Compound; Space group; System; Method; Result
BaSb3Te4; Pm-3m; -; DFT-PBEsol; enthalpy of formation -0.3 eV atom⁻¹
tetragonal Cd2Ni; P4/mmm; -; DFT-r2SCAN; cell volume per atom 19 Å3/atom
cubic NiGeSe; F-43m; wavelength: 633, thickness: 10; DFT-PBEsol; "spectrally averaged (700–1350 nm) volume-normalised absorption of a small nanosphere in water 3.9 μm² per μm³; average interband ε_2 from 800 to 2500 nm 52.1"
hexagonal Sn3Cs; P6_3/mmc; -; DFT-r2SCAN; net magnetic moment μ 0.0 μB/atom
Ti3C2N; P63/mmc; -; DFT-r2SCAN; enthalpy of formation -1.3 eV atom⁻¹
hexagonal PtTe; P6_3/mmc; -; r2SCAN+rVV10, for the best-conducting or the mean polarisation; lowest plasmon excitation energy (polarization-averaged or polarized along the best-conducting direction) 12.90 eV
orthorhombic GaPtDy; Pnma; -; r2SCAN, quasi-harmonic to first order; "r²SCAN orientation-averaged coefficient of linear thermal expansion at 300 K 11.8 ppm/K; average linear thermal expansion coefficient from 300 to 1000 K calculated with r2SCAN 12.2 ppm/K; Grüneisen γ (300 K, r²SCAN) 2.04; r2SCAN thermal pressure coefficient at 300 K 4.30 MPa/K"
rhombohedral ZrBi2Cs2O6; R-3m; -; DFT-r2SCAN; enthalpy of formation -2.0 eV atom⁻¹